Relaxed structures from a DFT study of interstitial B in Zn4SeS3 (P-43m)

They can include metastable forms and reference structures, such as a clean host or a free molecule. Learned potentials proposed many of the starting structures, and made any amorphous part.

A periodic cell (BS18Se6Zn24, charge +1), relaxed in r2SCAN with forces of up to 0.11 eV/Å left:
49
Lattice="-5.4591 -5.4591 5.4591 -5.4591 5.4591 5.4591 -5.4591 0 -10.9182" pbc="T T T"
Zn -6.948 1.273 -6.86
S -8.186 2.785 -5.558
S -8.213 -2.813 -5.459
Se -5.385 -0.06 -5.535
Se -10.924 -0.08 -5.433
Zn -6.645 -1.648 -4.273
Zn -9.729 1.635 -4.31
Zn -9.555 -4.138 -4.052
Zn -12.345 -1.47 -4.028
Zn -4.058 1.274 -3.973
S -7.668 0.569 -3.253
S -11.03 -2.9 -2.731
S -2.733 -0.088 -2.668
S -10.948 2.703 -2.711
B -8.494 -0.616 -2.428
Zn -9.456 4.003 -1.459
Zn -4.064 -1.48 -1.384
Zn -12.327 1.306 -1.402
Zn -9.631 -1.766 -1.285
Zn -6.606 1.634 -1.192
Se -10.893 -0.081 -0.031
Se -5.483 -0.084 0.001
S -8.205 2.698 0.028
S -8.184 -2.907 0.106
Zn -6.887 -1.473 1.42
Zn -12.301 -1.412 1.385
Zn -9.511 1.298 1.4
Zn -4.076 1.333 1.409
Zn -6.864 4.029 1.433
S -5.483 -2.792 2.745
S -10.817 -2.674 2.726
S -2.787 -0.097 2.732
S -13.631 -0.044 2.702
S -8.154 -0.027 2.732
S -10.919 2.635 2.746
S -5.469 2.67 2.725
Zn -6.875 -4.108 4.087
Zn -4.088 -1.477 4.062
Zn -9.443 -1.382 4.099
Zn -12.329 1.306 4.089
Zn -6.853 1.356 4.075
S -8.204 -2.79 5.479
Se -10.914 -0.066 5.478
S -8.198 2.666 5.468
Se -5.476 5.393 5.456
Zn -9.544 1.366 6.86
Zn -6.893 4.025 6.853
S -8.192 -0.021 8.157
Zn -9.556 -1.381 9.439

A periodic cell (BS18Se6Zn24, charge -2, atomic moments summing to 0.4 μB), relaxed in r2SCAN with forces of up to 0.14 eV/Å left:
49
Lattice="-5.4591 -5.4591 5.4591 -5.4591 5.4591 5.4591 -5.4591 0 -10.9182" pbc="T T T"
Zn -9.511 -1.513 -6.817
Zn -6.916 1.253 -6.778
S -8.22 -3.007 -5.619
S -8.205 2.839 -5.632
Se -5.56 -0.18 -5.373
Se -10.846 -0.054 -5.391
Zn -9.61 1.652 -4.138
Zn -9.531 -4.126 -4.046
Zn -7.024 -1.776 -3.968
Zn -12.224 -1.537 -4.019
Zn -4.16 1.274 -4.023
S -7.785 0.988 -3.071
B -8.238 -0.758 -2.783
S -10.998 -2.957 -2.685
S -2.771 -0.06 -2.657
S -11.021 2.764 -2.711
Zn -9.473 -1.488 -1.46
Zn -12.272 1.223 -1.475
Zn -6.89 -4.112 -1.391
Zn -4.136 -1.504 -1.431
Zn -6.743 1.694 -1.252
Zn -9.564 4.045 -1.348
Se -5.513 -0.045 -0.05
Se -10.9 -0.107 -0.013
S -8.231 -2.927 0.085
S -8.222 2.762 0.125
Zn -6.884 -1.525 1.327
Zn -12.304 -1.462 1.397
Zn -1.484 -1.409 1.404
Zn -9.459 1.224 1.391
Zn -4.106 1.331 1.376
Zn -6.88 4.064 1.477
S -5.471 -2.794 2.717
S -13.662 -0.089 2.74
S -8.04 -0.054 2.733
S -2.825 -0.067 2.738
S -10.812 2.483 2.738
S -5.471 2.687 2.723
S -10.723 -2.594 2.765
Zn -6.872 -4.112 4.06
Zn -9.378 -1.342 4.108
Zn -6.788 1.334 4.118
S -8.199 2.683 5.441
Se -5.495 5.379 5.441
S -8.163 -2.791 5.484
Se -10.918 -0.066 5.485
Zn -9.523 1.366 6.833
S -8.166 -0.067 8.055
Zn -9.529 -1.359 9.402

A periodic cell (BS36Se12Zn48, charge +3), relaxed in r2SCAN:
97
Lattice="5.4591 10.9182 5.4591 5.4591 5.4591 -10.9182 -5.4591 10.9182 -5.4591" pbc="T T T"
S 2.518 16.646 -13.43
B 1.697 18.077 -12.614
Zn 1.269 14.833 -12.194
S 2.521 18.907 -11.197
S 2.744 13.628 -10.914
Se -0.096 16.273 -10.835
Zn 3.719 9.824 -9.81
Zn 1.361 12.33 -9.519
Zn 4.038 14.963 -9.502
Zn 6.87 23.215 -9.503
Zn -1.488 14.891 -9.42
Zn 1.265 17.64 -9.405
Zn 4.359 20.75 -9.188
S -0.012 8.2 -8.183
S 0.009 13.634 -8.165
S 5.465 13.67 -8.188
S 2.735 16.372 -8.186
S 0.006 19.114 -8.187
S 5.466 19.062 -8.183
S 8.186 21.814 -8.186
S 2.693 21.866 -8.162
S 5.444 24.545 -8.201
S 2.705 10.956 -8.148
S 5.732 7.98 -7.98
Zn 1.381 9.513 -6.868
Zn 6.852 9.857 -6.875
Zn -1.391 12.293 -6.894
Zn 4.073 12.376 -6.861
Zn 6.867 15.003 -6.857
Zn 6.847 20.415 -6.863
Zn 1.397 14.978 -6.846
Zn 4.037 17.767 -6.83
Zn 1.398 20.421 -6.826
Zn 4.036 23.259 -6.812
Zn 3.921 6.713 -6.736
Se -0.002 5.462 -5.454
S 2.714 8.195 -5.455
S -2.675 13.692 -5.51
S 2.731 13.657 -5.471
S 8.184 13.658 -5.464
Se 0.021 16.39 -5.459
Se 5.455 16.373 -5.463
S 2.731 19.103 -5.458
S 8.168 19.065 -5.466
Se 5.461 21.834 -5.472
Se 0.002 10.937 -5.441
Se 5.41 10.967 -5.411
Zn -1.099 9.154 -4.365
Zn -4.047 12.312 -4.382
Zn 1.414 6.814 -4.053
Zn 1.47 12.306 -4.064
Zn 6.853 12.37 -4.06
Zn -1.363 14.999 -4.07
Zn 4.063 14.973 -4.068
Zn 1.415 17.778 -4.051
Zn 4.058 20.436 -4.079
Zn 4.049 9.492 -4.046
Zn 9.493 14.959 -4.046
Zn 6.812 17.765 -4.041
S 0.072 13.685 -2.773
S 2.725 5.469 -2.697
S 0.029 8.159 -2.69
S 2.757 10.92 -2.728
S 5.454 13.658 -2.727
S 2.741 16.376 -2.742
S 8.169 16.364 -2.742
S 0.008 19.111 -2.744
S 2.74 21.836 -2.743
Zn 1.407 20.443 -1.458
Zn 1.387 4.051 -1.433
Zn -1.412 6.83 -1.412
Zn 4.076 6.856 -1.381
Zn 1.459 9.528 -1.407
Zn -1.071 12.314 -1.401
Zn 4.089 12.319 -1.39
Zn 1.464 14.981 -1.397
Zn 6.838 14.966 -1.39
Zn 4.068 17.742 -1.429
Zn -1.391 17.839 -1.4
Se 0.03 5.457 0.011
S 2.739 8.185 -0.012
Se 0.054 10.864 0.045
Se 5.455 10.903 0.001
S 2.744 13.641 -0.004
S 8.156 13.639 0.019
Se 0.005 16.381 -0.039
S 2.692 19.074 -0.031
Zn 1.393 6.921 1.39
Zn 4.055 9.513 1.39
Zn 1.455 12.312 1.394
Zn 6.838 12.289 1.397
Zn 4.064 14.969 1.386
S 2.778 5.528 2.679
S 2.74 10.913 2.727
S 5.459 13.645 2.722
Zn 4.064 12.319 4.018
Se 5.416 10.867 5.413

A periodic cell (BS36Se12Zn48, charge +1), relaxed in r2SCAN:
97
Lattice="5.4591 10.9182 5.4591 5.4591 5.4591 -10.9182 -5.4591 10.9182 -5.4591" pbc="T T T"
Zn 1.406 14.962 -12.353
Zn 4.045 12.303 -12.298
S -2.727 13.647 -10.919
S 2.72 13.651 -10.923
Se 0.021 16.389 -10.936
Se 5.46 16.384 -10.895
S 2.743 19.082 -10.905
Se 5.461 21.835 -10.903
Zn 3.751 9.773 -9.718
Zn 1.323 12.387 -9.562
Zn 6.842 12.332 -9.488
Zn -1.405 14.984 -9.532
Zn 4.049 14.977 -9.531
Zn 1.388 17.787 -9.49
Zn 6.867 17.773 -9.501
Zn 4.077 20.439 -9.493
B 5.934 7.824 -8.515
S 2.618 11.028 -8.169
S -0.004 13.694 -8.2
S 5.452 13.667 -8.18
S 2.724 16.375 -8.201
S 5.449 19.094 -8.183
S 2.723 21.834 -8.185
S 5.455 24.557 -8.189
S 4.842 8.732 -7.655
Zn 1.341 9.523 -6.861
Zn -1.349 12.288 -6.926
Zn 4.051 12.367 -6.856
Zn 1.4 15 -6.853
Zn 6.866 14.987 -6.853
Zn 4.041 17.769 -6.865
Zn 1.389 20.437 -6.856
Zn 6.841 20.431 -6.886
Zn 4.048 23.231 -6.863
Zn 3.764 6.671 -6.607
Zn 7.065 9.779 -6.584
S -2.638 13.625 -5.545
S 2.711 13.658 -5.454
S 8.199 13.656 -5.455
Se 5.447 16.373 -5.468
S 2.727 19.103 -5.471
S 8.156 19.077 -5.475
Se 5.451 21.829 -5.477
S 2.614 8.212 -5.351
Se -0.001 10.922 -5.447
Se 5.432 11.018 -5.363
Se 0.001 16.382 -5.447
Zn -3.812 12.161 -4.186
Zn -1.338 9.434 -4.08
Zn -1.384 14.945 -4.082
Zn 4.044 14.98 -4.067
Zn 9.555 14.974 -4.069
Zn 1.414 17.775 -4.058
Zn 6.817 17.765 -4.051
Zn 4.052 20.427 -4.081
Zn 1.336 6.815 -3.978
Zn 4.049 9.52 -4.009
Zn 1.414 12.307 -4.047
Zn 6.881 12.39 -3.994
S 2.729 5.439 -2.719
S -2.725 5.452 -2.724
S 0 8.168 -2.669
S 5.445 8.181 -2.713
S -2.624 10.81 -2.73
S 2.724 10.915 -2.698
S 0 13.639 -2.735
S 5.427 13.663 -2.708
S -2.713 16.382 -2.738
S 2.716 16.361 -2.732
S 8.161 16.351 -2.741
S 0.004 19.1 -2.746
S 5.442 19.096 -2.731
S 2.739 21.819 -2.747
Zn 1.41 4.01 -1.407
Zn 4.047 6.839 -1.383
Zn 1.397 9.52 -1.364
Zn -1.378 12.29 -1.421
Zn 4.056 12.315 -1.372
Zn 6.832 14.949 -1.382
Zn 1.383 14.971 -1.398
Zn 4.051 17.74 -1.407
Zn -1.366 17.794 -1.388
Zn 1.423 20.4 -1.427
Se 0.023 5.436 0.013
S 2.718 8.169 0.017
Se 5.46 10.916 0.009
S 2.712 13.645 0.006
Se 5.45 16.363 0.013
S 2.744 19.079 -0.009
Se 0.036 21.802 -0.029
Zn 4.05 9.512 1.393
Zn 6.87 12.311 1.403
Zn 4.041 14.96 1.396
Zn 1.412 17.775 1.408
S 2.739 10.915 2.739
S 5.459 13.639 2.724
Zn 4.091 12.301 4.057

A periodic cell (BS36Se12Zn48, charge -1), relaxed in r2SCAN:
97
Lattice="5.4591 10.9182 5.4591 5.4591 5.4591 -10.9182 -5.4591 10.9182 -5.4591" pbc="T T T"
Se 0.008 16.361 -16.36
Zn 1.403 17.786 -14.966
Zn 1.41 14.972 -12.337
Zn 4.065 17.801 -12.293
Zn 4.185 23.565 -12.159
S 2.746 8.184 -10.93
S -2.718 13.643 -10.925
S 2.743 13.628 -10.941
Se 0.012 16.353 -10.915
Se 5.442 16.356 -10.917
S 2.72 19.043 -10.85
Zn 4.095 9.485 -9.498
Zn 1.427 12.299 -9.531
Zn -1.384 14.96 -9.517
Zn 4 14.999 -9.522
Zn 1.398 17.748 -9.483
Zn 4.039 20.427 -9.541
S 5.405 8.11 -8.171
S 2.738 10.888 -8.198
S 0.053 13.647 -8.211
S 5.365 13.697 -8.167
S 2.714 16.365 -8.161
S 0 19.066 -8.164
S 5.466 19.105 -8.211
S 2.729 21.828 -8.188
S 5.469 24.553 -8.193
Zn 1.423 9.474 -6.86
Zn 6.906 9.496 -6.898
Zn -1.313 12.259 -6.942
Zn 6.843 14.969 -6.87
Zn 4.056 17.78 -6.884
Zn 1.39 20.423 -6.869
Zn 6.867 20.416 -6.882
Zn 4.063 23.218 -6.866
Zn 4.042 6.819 -6.84
Zn 4.063 12.266 -6.846
Zn 1.382 14.998 -6.808
S -2.737 13.473 -5.613
S -2.707 8.19 -5.455
Se 0.039 10.887 -5.47
Se 5.463 10.873 -5.457
S 2.754 13.638 -5.478
Se 5.456 16.394 -5.466
S 2.718 19.078 -5.479
Se 5.48 21.82 -5.477
S 2.736 8.161 -5.439
S 8.138 13.728 -5.351
Se -0.056 16.283 -5.392
Zn -1.39 9.527 -4.057
Zn 4.095 9.48 -4.052
Zn 1.48 12.276 -4.092
Zn 6.824 12.282 -4.053
Zn 4.056 14.977 -4.075
Zn 1.344 17.748 -4.067
Zn 6.876 17.771 -4.067
Zn 4.079 20.387 -4.108
Zn 1.409 6.841 -4.041
Zn -1.501 14.649 -4.006
Zn 9.518 15.013 -4
S 2.782 10.909 -2.766
B -2.713 15.661 -2.765
S 2.801 21.831 -2.8
S 2.744 5.441 -2.725
S -0.004 8.181 -2.739
S -2.713 10.924 -2.725
S 0.123 13.513 -2.716
S 5.442 13.645 -2.729
S 2.725 16.374 -2.739
S 8.154 16.369 -2.696
S 5.468 19.088 -2.738
S 0.153 19.258 -2.726
Zn 1.375 9.594 -1.492
Zn 1.434 4.02 -1.402
Zn -1.37 6.824 -1.395
Zn 4.037 12.322 -1.405
Zn 1.386 14.967 -1.429
Zn 6.835 14.954 -1.389
Zn 4.055 17.764 -1.414
Zn 1.508 20.527 -1.385
Zn 4.072 6.816 -1.333
S 2.728 8.323 -0.148
Se 0.053 5.448 0.027
Se 5.473 10.943 -0.019
S 2.712 13.643 0.003
Se -0.027 16.397 -0.038
Se 5.453 16.37 0.009
Zn 1.278 7.139 1.272
Zn 4.084 9.51 1.371
Zn 1.394 12.283 1.389
Zn 6.874 12.316 1.402
Zn 4.051 14.955 1.39
Zn 1.404 17.754 1.379
S 3.163 6.453 2.336
S 2.735 10.893 2.722
S 5.452 13.632 2.724
S 2.74 16.37 2.723
Zn 4.069 12.281 4.061

A periodic cell (BS36Se12Zn48, atomic moments summing to 0.7 μB), relaxed in r2SCAN:
97
Lattice="5.4591 10.9182 5.4591 5.4591 5.4591 -10.9182 -5.4591 10.9182 -5.4591" pbc="T T T"
Zn 1.378 17.737 -14.982
B 2.705 21.123 -13.623
Zn 1.389 14.965 -12.324
Zn 4.059 17.74 -12.298
Se 0.01 10.913 -10.924
S 2.73 13.637 -10.931
Se -0.008 16.352 -10.91
Se 5.465 16.351 -10.91
Se 5.446 27.266 -10.921
S 2.736 19.002 -10.836
Zn 4.063 9.493 -9.5
Zn 1.416 12.307 -9.518
Zn -1.404 14.955 -9.519
Zn 3.997 15.01 -9.523
Zn 1.369 17.724 -9.463
Zn 4.039 20.421 -9.524
S 5.377 8.08 -8.196
S -2.681 10.928 -8.237
S 2.729 10.895 -8.189
S 0.029 13.65 -8.199
S 5.383 13.722 -8.162
S -0.013 19.082 -8.165
S 5.463 19.101 -8.2
S 2.728 21.823 -8.187
S 5.458 24.549 -8.188
S 2.706 16.363 -8.148
Zn 6.882 9.289 -6.885
Zn 1.393 9.495 -6.861
Zn -1.358 12.292 -6.912
Zn 4.077 12.267 -6.86
Zn 4.049 17.786 -6.872
Zn 1.389 20.421 -6.864
Zn 6.852 20.428 -6.872
Zn 4.055 23.216 -6.858
Zn 4.005 6.819 -6.818
Zn 1.381 14.981 -6.81
Zn 6.857 15.006 -6.85
Se 0 5.454 -5.455
Se 0.007 10.904 -5.467
Se 5.529 10.864 -5.522
S -2.76 13.541 -5.538
S 2.759 13.631 -5.48
Se 5.45 16.401 -5.457
S 2.71 19.086 -5.463
S 8.193 19.105 -5.47
S 2.73 24.556 -5.463
S 2.724 8.191 -5.436
S 8.165 13.727 -5.375
Se -0.059 16.308 -5.393
Zn -1.403 9.509 -4.071
Zn 4.117 9.517 -4.083
Zn 1.458 12.284 -4.103
Zn 6.851 12.275 -4.071
Zn 4.063 14.969 -4.077
Zn 1.38 17.736 -4.061
Zn 6.866 17.781 -4.06
Zn 4.068 20.406 -4.09
Zn 1.401 6.854 -4.048
Zn -1.428 14.705 -4.033
Zn 9.517 15.019 -3.989
S 2.785 10.926 -2.775
S 5.46 13.637 -2.751
S 2.728 5.446 -2.731
S -0.011 8.184 -2.735
S -2.73 10.903 -2.731
S 0.079 13.538 -2.706
S 2.737 16.363 -2.734
S 8.145 16.375 -2.699
S 5.455 19.093 -2.732
S 0.132 19.236 -2.747
Zn 1.39 9.591 -1.5
Zn 1.412 4.048 -1.407
Zn -1.395 6.835 -1.399
Zn 4.06 6.819 -1.367
Zn 4.059 12.336 -1.411
Zn 1.396 14.97 -1.422
Zn 6.835 14.951 -1.395
Zn 4.057 17.76 -1.405
Zn 1.493 20.511 -1.389
Zn -1.186 18.114 -1.198
S 2.748 8.319 -0.127
Se 0.024 5.451 0.024
Se 5.477 10.947 -0.023
S 2.722 13.647 -0.004
Se -0.022 16.377 -0.021
S 2.734 19.096 -0.001
Zn 1.199 7.191 1.182
Zn 4.086 9.555 1.379
Zn 1.402 12.306 1.394
Zn 6.864 12.325 1.406
Zn 4.051 14.971 1.387
Zn 1.402 17.759 1.399
S 3.005 6.417 2.458
S 2.737 10.915 2.727
S 5.451 13.648 2.728
S 2.732 16.372 2.728
Zn 4.065 12.308 4.06

A periodic cell (BS36Se12Zn48, charge +2, atomic moments summing to 0.5 μB), relaxed in r2SCAN:
97
Lattice="5.4591 10.9182 5.4591 5.4591 5.4591 -10.9182 -5.4591 10.9182 -5.4591" pbc="T T T"
S 2.537 16.614 -13.443
B 1.865 18.252 -12.774
Zn 4.03 12.301 -12.316
Zn 1.321 14.926 -12.247
S 2.537 18.924 -11.134
S 2.724 13.632 -10.911
Se 5.486 16.351 -10.888
Se -0.071 16.306 -10.844
Zn 3.803 9.75 -9.756
Zn 1.366 12.323 -9.523
Zn -1.461 14.923 -9.468
Zn 4.028 14.971 -9.516
Zn 1.325 17.703 -9.461
Zn 6.862 23.225 -9.49
Zn 4.29 20.685 -9.282
S 2.719 10.938 -8.159
S -0.003 13.63 -8.18
S 5.459 13.676 -8.191
S 2.722 16.364 -8.183
S 5.45 19.067 -8.19
S 2.693 21.849 -8.176
S 8.184 21.813 -8.184
S 5.444 24.549 -8.186
S 5.683 8.006 -7.985
Zn 1.385 9.511 -6.865
Zn 6.891 9.801 -6.874
Zn -1.407 12.302 -6.897
Zn 4.074 12.365 -6.862
Zn 1.382 14.97 -6.859
Zn 6.863 15.002 -6.854
Zn 6.841 20.417 -6.868
Zn 4.005 6.785 -6.777
Zn 4.027 17.753 -6.84
Zn 1.381 20.41 -6.843
Zn 4.042 23.249 -6.822
S 2.709 8.195 -5.45
Se 0.006 10.951 -5.454
S -2.691 13.689 -5.522
S 2.731 13.659 -5.473
S 8.187 13.662 -5.46
Se 10.887 16.339 -5.481
Se 0.003 16.377 -5.459
Se 5.462 16.389 -5.458
S 2.722 19.101 -5.463
S 8.17 19.066 -5.467
Se 5.457 21.822 -5.466
Se -0.004 5.468 -5.446
Se 5.426 10.951 -5.428
Zn -1.153 9.251 -4.303
Zn -4.041 12.336 -4.315
Zn 4.053 9.491 -4.054
Zn 1.462 12.316 -4.063
Zn 6.851 12.359 -4.064
Zn -1.4 14.984 -4.062
Zn 4.066 14.977 -4.074
Zn 1.403 17.769 -4.064
Zn 4.047 20.428 -4.078
Zn 1.413 6.836 -4.046
Zn 9.497 14.966 -4.031
Zn 6.837 17.763 -4.022
S 0.076 13.699 -2.776
S 2.721 5.464 -2.708
S 0.009 8.174 -2.688
S 5.45 8.185 -2.726
S 2.748 10.916 -2.733
S 5.453 13.657 -2.729
S 2.744 16.385 -2.745
S 8.177 16.37 -2.715
S 0.008 19.114 -2.748
S 5.444 19.116 -2.727
S 2.728 21.826 -2.739
Zn 1.383 4.055 -1.439
Zn 4.067 6.85 -1.387
Zn 1.435 9.54 -1.401
Zn 4.081 12.312 -1.403
Zn -1.126 12.357 -1.414
Zn 1.465 14.988 -1.404
Zn 6.839 14.97 -1.387
Zn -1.391 17.84 -1.403
Zn 4.064 17.751 -1.417
Zn 1.397 20.439 -1.436
Se 0.028 5.468 0.003
S 2.732 8.193 -0.016
Se 5.453 10.904 -0.003
S 2.739 13.639 -0.008
S 8.155 13.63 0.013
Se 0.014 16.392 -0.042
S 2.697 19.087 -0.01
Zn 1.392 6.924 1.394
Zn 4.05 9.515 1.388
Zn 1.437 12.318 1.39
Zn 6.839 12.29 1.397
Zn 4.058 14.97 1.385
S 2.775 5.54 2.682
S 2.733 10.918 2.725
S 5.45 13.643 2.72
Zn 4.068 12.309 4.027

A periodic cell (BS18Se6Zn24, charge +3), relaxed in r2SCAN:
49
Lattice="-5.4591 -5.4591 5.4591 -5.4591 5.4591 5.4591 -5.4591 0 -10.9182" pbc="T T T"
Zn -6.893 1.293 -6.944
S -8.223 2.671 -5.567
Se -5.536 -0.037 -5.456
Se -10.815 -5.31 -5.311
S -8.469 -2.951 -5.223
Zn -9.558 1.39 -4.107
B -9.676 -4.058 -4.046
Zn -6.972 -1.318 -4.028
Zn -4.091 1.312 -4.008
S -10.841 -2.925 -2.943
S -10.955 2.732 -2.76
S -8.266 0.029 -2.715
S -2.705 -0.017 -2.709
S -5.48 2.692 -2.719
Zn -9.42 -1.615 -1.601
Zn -12.319 1.273 -1.628
Zn -6.883 1.379 -1.384
Zn -9.638 4.01 -1.368
Zn -6.956 -4.001 -1.259
Zn -3.978 -1.313 -1.303
Se -10.859 -0.047 -0.115
S -8.184 2.788 -0.057
Se -5.513 -0.027 -0.001
S -8.293 -2.722 0.06
Zn -12.112 -1.756 1.112
Zn -6.882 -1.408 1.417
Zn -1.41 -1.365 1.383
Zn -12.26 1.221 1.352
Zn -9.342 1.418 1.371
Zn -4.137 1.407 1.408
Zn -6.843 4.073 1.402
S -13.979 0.264 2.562
S -5.495 -2.792 2.693
S -2.789 -0.051 2.7
S -8.188 0.003 2.737
S -10.991 2.688 2.679
S -5.476 2.775 2.76
Zn -4.222 -1.366 3.948
Zn -9.546 -1.378 4.036
Zn -6.859 1.417 4.049
Zn -6.875 -4.036 4.091
S -8.274 -2.762 5.427
Se -10.971 0.002 5.403
Se -5.488 -0.019 5.446
S -8.169 2.738 5.452
Zn -6.897 -1.466 6.737
Zn -9.54 1.397 6.792
S -8.222 -0.071 8.098
Zn -9.54 -1.337 9.528

A periodic cell (BS18Se6Zn24, charge +3), relaxed in r2SCAN with forces of up to 0.13 eV/Å left:
49
Lattice="-5.4591 -5.4591 5.4591 -5.4591 5.4591 5.4591 -5.4591 0 -10.9182" pbc="T T T"
Zn -6.971 1.186 -6.815
Se -5.534 -0.142 -5.457
S -8.223 2.643 -5.535
S -8.379 -3.144 -5.191
Zn -9.591 -1.435 -4.231
B -9.516 -4.298 -4.051
Zn -9.565 1.463 -4.079
Zn -6.746 -1.611 -3.993
Zn -4.115 1.272 -4.028
S -10.716 -3.092 -2.947
S -8.257 -0.144 -2.789
S -5.557 2.663 -2.809
S -2.742 -0.092 -2.714
S -11.014 2.642 -2.729
Zn -12.325 1.17 -1.521
Zn -4.093 -1.47 -1.419
Zn -9.606 3.992 -1.448
Zn -9.5 -1.583 -1.314
Zn -6.823 1.421 -1.349
Se -10.96 -0.139 -0.077
S -8.255 2.685 -0.071
S -8.227 -2.923 -0.009
Se -5.54 -0.115 -0.043
Se -16.241 0.027 0.129
Zn -12.401 -1.46 1.327
Zn -6.933 -1.529 1.329
Zn -9.529 1.286 1.303
Zn -4.169 1.328 1.336
Zn -6.917 4.006 1.357
S -13.871 0.02 2.545
S -5.527 -2.89 2.641
S -2.77 -0.071 2.645
S -8.228 -0.111 2.656
S -10.877 2.55 2.744
S -5.505 2.683 2.699
Zn -4.35 -1.309 3.693
Zn -7.067 1.461 3.855
Zn -9.6 -1.474 3.969
Zn -12.384 1.282 3.987
Zn -4.12 3.991 4.045
Zn -6.865 -4.162 4.067
S -8.291 -2.864 5.358
Se -10.985 -0.109 5.38
Se -5.562 -0.037 5.389
S -8.199 2.68 5.438
Zn -7.09 -1.506 6.699
Zn -9.56 1.296 6.737
Zn -6.854 3.995 6.811
S -8.256 -0.128 8.119

A periodic cell (BS36Se12Zn48, charge +3), relaxed in r2SCAN:
97
Lattice="5.4591 10.9182 5.4591 5.4591 5.4591 -10.9182 -5.4591 10.9182 -5.4591" pbc="T T T"
Zn 1.391 17.748 -14.942
S 2.728 10.899 -13.611
S -0.014 13.645 -13.612
S 2.729 16.369 -13.63
Zn 4.053 12.311 -12.295
Zn 1.4 14.965 -12.293
Zn 4.064 17.754 -12.289
Zn 4.03 23.224 -12.298
Se 5.454 5.462 -10.909
S 2.776 8.219 -10.947
Se 0.015 10.939 -10.937
Se 5.469 10.941 -10.906
S 2.722 13.634 -10.911
Se 0.023 16.372 -10.902
Se 5.461 16.371 -10.906
S 2.732 19.092 -10.92
Se 5.431 21.811 -10.92
Zn 4.12 9.516 -9.52
Zn 1.414 12.317 -9.51
Zn -1.4 15.027 -9.507
Zn 4.057 14.963 -9.53
Zn 1.416 17.78 -9.51
Zn 4.042 20.416 -9.526
Zn 6.76 23.136 -9.413
S 2.778 5.449 -8.165
S 5.476 8.19 -8.182
S 2.78 10.938 -8.204
S 8.181 10.926 -8.174
S 0.031 13.688 -8.207
S 5.465 13.659 -8.192
S 2.742 16.368 -8.202
S 8.177 16.381 -8.17
S 0.006 19.1 -8.184
S 5.459 19.103 -8.198
S 2.73 21.832 -8.196
S -0.224 8.453 -7.938
S -2.459 10.701 -7.938
B -1.006 9.91 -7.171
Zn 4.131 6.852 -6.851
Zn 4.118 12.328 -6.853
Zn 1.419 15.026 -6.856
Zn 6.848 14.963 -6.862
Zn 4.068 17.77 -6.915
Zn 1.4 20.441 -6.909
Zn 6.841 20.416 -6.883
Zn 4.034 23.227 -6.885
Zn 1.727 9.528 -6.793
Zn 6.881 9.515 -6.845
Zn -1.379 12.65 -6.786
Se -0.134 10.783 -5.599
S 2.756 2.776 -5.483
Se 0.004 5.455 -5.459
Se 5.475 10.917 -5.458
S 2.748 13.661 -5.478
S 8.181 13.655 -5.45
Se -0.015 16.372 -5.466
Se 5.428 16.384 -5.45
S 2.66 19.032 -5.52
S 2.79 8.13 -5.404
S -2.79 13.701 -5.4
Zn 7.215 17.471 -4.377
Zn 4.005 20.391 -4.363
Zn 4.114 9.52 -4.053
Zn 6.87 12.315 -4.058
Zn 9.541 14.928 -4.059
Zn 1.378 6.844 -4.033
Zn -1.407 15.024 -4.038
Zn 4.084 14.965 -4.015
Zn 1.358 17.745 -4.046
Zn -1.513 9.398 -3.941
Zn 1.616 12.528 -3.87
S -0.012 2.779 -2.714
S 2.733 5.476 -2.722
S -0.001 8.181 -2.714
S 2.717 10.884 -2.743
S -0.028 13.628 -2.747
S 5.455 13.619 -2.713
S 2.697 16.354 -2.733
S -0.02 19.085 -2.73
Zn 1.399 4.12 -1.396
Zn 4.062 6.882 -1.391
Zn 1.383 9.51 -1.367
Zn 4.048 12.28 -1.391
Zn 1.373 14.951 -1.376
Zn 6.837 14.99 -1.442
Zn 3.881 17.649 -1.257
Zn 1.27 20.272 -1.261
S 2.737 8.197 0.006
Se 5.46 10.872 0.016
S 2.731 13.631 -0.005
S 2.629 19.014 0.119
Zn 6.548 12.665 1.075
Zn 1.416 6.871 1.413
Zn 4.022 9.51 1.434
Zn 1.403 12.312 1.403
Zn 4.006 14.999 1.392
Zn 4.083 12.296 4.019

A periodic cell (BS18Se6Zn24, charge +1), relaxed in r2SCAN with forces of up to 0.15 eV/Å left:
49
Lattice="-5.4591 -5.4591 5.4591 -5.4591 5.4591 5.4591 -5.4591 0 -10.9182" pbc="T T T"
Zn -6.857 -1.368 -9.505
Zn -7.204 1.101 -6.564
S -8.075 -2.699 -5.513
Se -5.386 0.018 -5.491
Se -10.932 -0.012 -5.44
S -8.302 2.734 -5.385
Se -10.879 -5.369 -5.346
Zn -9.188 -4.093 -4.08
Zn -6.755 -1.4 -4.074
Zn -9.586 1.389 -3.982
S -8.09 0.045 -2.79
B -10.213 -2.755 -2.744
S -11.874 -2.708 -2.703
S -2.707 -0.021 -2.715
S -10.929 2.761 -2.718
Zn -9.191 -1.387 -1.379
Zn -4.048 -1.41 -1.406
Zn -12.26 1.369 -1.434
Zn -6.812 1.431 -1.388
Zn -9.472 4.046 -1.434
Se -10.831 -0.078 -0.107
Se -5.458 -0.017 -0.011
S -8.173 2.729 -0.01
S -8.079 -2.774 0.051
Zn -12.238 -1.446 1.316
Zn -9.459 -4.064 1.425
Zn -6.839 -1.354 1.441
Zn -9.513 1.374 1.352
Zn -4.118 1.4 1.408
Zn -6.85 4.063 1.39
S -10.902 -2.752 2.681
S -13.51 -0.078 2.731
S -2.851 -0.083 2.739
S -8.193 0.025 2.731
S -10.88 2.704 2.712
S -5.461 2.752 2.747
S -5.523 -2.74 2.756
Zn -9.573 -1.377 3.984
Zn -6.867 -4.086 4.096
Zn -4.129 -1.493 4.091
Zn -12.245 1.378 4.061
Zn -6.859 1.421 4.054
Zn -4.138 4.106 4.103
S -8.303 -2.749 5.383
Se -10.887 -0.011 5.471
S -8.171 2.75 5.466
Zn -7.252 -1.113 6.588
Zn -9.577 1.491 6.839
S -8.306 0.103 8.22
